We ran HSE06+D3 on orthorhombic Ga2Se3 (space group Imm2) and found that its magnetization M is 0.00 μ_B/atom.
We ran r2SCAN on tetragonal magnesium manganese sulfide MgMnS2 (space group P-4m2, No. 115) and found that its magnetization M is 0.00 μ_B/atom.
We ran r2SCAN+rVV10 on triclinic K-Na-Al-Sn compound K2NaAl3Sn15 (space group P1, No. 1) and found that its magnetization M is 0.00 μ_B/atom.
When monoclinic lead selenide Pb2Se5 (space group C2, No. 5) is calculated with r2SCAN+rVV10, the magnetization M is 0.00 μ_B/atom.
We ran r2SCAN on tetragonal gold tin antimonide Au2SnSb (space group P4/mmm, No. 123) and found that its magnetization M is 0.00 μ_B/atom.
When orthorhombic magnesium silicon nitride (space group Pmc2_1, No. 26) is calculated with r2SCAN, the magnetization M is 0.00 μ_B/atom.
When orthorhombic Zn4H2SCl4 (space group Cmc2_1, No. 36) is calculated with HSE06, the magnetization M is 0.00 μ_B/atom.
We ran r2SCAN on hexagonal cesium manganese hydride CsMnH3 (space group P6_3/mmc, No. 194) and found that its magnetization M is 0.00 μ_B/atom.
We ran r2SCANh on hexagonal lanthanum beryllium titanium sulfide La3BeTiS7 (space group P6_3, No. 173) (remark: the magnetic order is undecided) and found that its magnetization M is 0.00 μ_B/atom.
When cubic barium cerium platinum oxide Ba2CePtO6 (space group Fm-3m, No. 225) is calculated with r2SCAN, the magnetization M is 0.00 μ_B/atom.
When cubic barium titanium tantalum oxide Ba2TiTaO6 (space group Fm-3m, No. 225) is calculated with PBEsol, the magnetization M is 0.00 μ_B/atom.
We ran r2SCAN+rVV10 on orthorhombic cesium cadmium tin telluride Cs2CdSnTe4 (space group Fddd, No. 70) and found that its magnetization M is 0.00 μ_B/atom.